Q: What does r2SCAN on HSE06 geometries give for a V_N-Zn_Al pair in aluminum nitride (AlN) (charge +1, spin 1/2, about Cs symmetry, nucleus: Al with 4 N at 1.87 to 1.92 Å, 2.99 Å from the atom with the most spin, mean of 2 alike) (remark: rough, as it's sensitive to the k-mesh; the isotropic part lacks core polarization)?
A: The isotropic ²⁷Al hyperfine coupling a is 11.3 MHz and the axial ²⁷Al hyperfine coupling b (A∥ = a + 2b) is 0.73 MHz.